Simulation summary

With r²SCAN+SOC, we obtain for TiMo3Ge7Si (space group Pm) a mean density of states in a window of roughly ±0.4 eV centred on EF of 0.384 states/eV per atom. With r²SCAN+SOC, we obtain for a Sn dopant on a Ga site in Al3GaZn4Y2 (space group P-4m2) (1 in 4) a mean density of states in a window of roughly ±0.4 eV centred on EF of 0.215 states/eV per atom. Calculations on NiCo3Mo4Ge4 (space group Pm) with r²SCAN yield a mean density of states in a window of roughly ±0.4 eV centred on EF of 0.842 states/eV per atom and a mixing enthalpy with respect to Pnma MoCoGe and Pnma MoNiGe of 6.494 meV atom⁻¹. Calculations on a B dopant on a C site in Hf4GeC2P (space group P-6m2) (1 in 8) with DFT-LDA yield a mean density of states in a window of roughly ±0.4 eV centred on EF of 0.320 states/eV per atom. With vdW-DF3-opt2, we obtain for a neutral Al antisite on the Pd site (next to 1 Al, 6 Pd and 7 Sc) in AlPd3Sc2 (space group P-3m1) (48-atom cell) a mean density of states in a window of roughly ±0.4 eV centred on EF of 0.557 states/eV per atom. With DFT-LDA, we obtain for Ir3Ca5O12 (space group P-62m) a mean density of states in a window of roughly ±0.4 eV centred on EF of 0.545 states/eV per atom. With HSE12s, we obtain for a neutral missing Al atom (8-fold site) in Al3Fe2Ca (space group Cmcm) (24-atom cell) a mean density of states in a window of roughly ±0.4 eV centred on EF of 0.326 states/eV per atom, a near-EF spin polarization of -5.16 %, a total magnetization of the cell of 20.11 Bohr magnetons and a max. atomic spin moment ms of 2.876 Bohr magnetons. Calculations on a Cu dopant on a Pt site (site 2 of 2) in Pt4ScMgSi2 (space group Amm2) (1 in 12) with GGA-PBEsol yield a mean density of states in a window of roughly ±0.4 eV centred on EF of 0.300 states/eV per atom. With GGA-PBEsol, we obtain for a neutral missing Si atom (site 3 of 9) in Sn2GeSi9 (space group P3m1) (48-atom cell) a mean density of states in a window of roughly ±0.4 eV centred on EF of 0.188 states/eV per atom. Calculations on a Zn dopant on an Al site in AlMoTa2N2 (space group P4/nmm) (1 in 8) with HSE yield a mean density of states in a window of roughly ±0.4 eV centred on EF of 0.222 states/eV per atom. Calculations on a neutral missing Pt atom (next to 5 Al, 3 Cu and 3 Pt) in Al3Cu3Pt4 (space group P3m1) (30-atom cell) with rev-vdW-DF2 yield a mean density of states in a window of roughly ±0.4 eV centred on EF of 0.373 states/eV per atom. With GGA-PBEsol, we obtain for a P dopant on a Te site (site 1 of 2) in GaY8Te4S3 (space group R-3m) (1 in 8) a mean density of states in a window of roughly ±0.4 eV centred on EF of 0.393 states/eV per atom. Calculations on Pd3NiY4Si2 (space group Cm) with r²SCAN yield a mean density of states in a window of roughly ±0.4 eV centred on EF of 0.606 states/eV per atom and a mixing enthalpy with respect to Immm Y2Ni2Si and Immm Y2Pd2Si of 2.219 meV atom⁻¹. With DFT-LDA, we obtain for InTe (indium(II) telluride) (space group Fm-3m) a mean density of states in a window of roughly ±0.4 eV centred on EF of 0.426 states/eV per atom. Calculations on a Co dopant on a Cr site in Cu2Ni5Cr (space group I4/mmm) (1 in 4) with GGA-PBEsol (remark: doubtful) yield a mean density of states in a window of roughly ±0.4 eV centred on EF of 1.218 states/eV per atom, a near-EF spin polarization of -6.58 %, a total magnetization of the cell of 5.494 Bohr magnetons and a max. atomic spin moment ms of 1.750 Bohr magnetons. Calculations on Ga4Au6Sr (space group P-6m2) with TM yield a mean density of states in a window of roughly ±0.4 eV centred on EF of 0.341 states/eV per atom.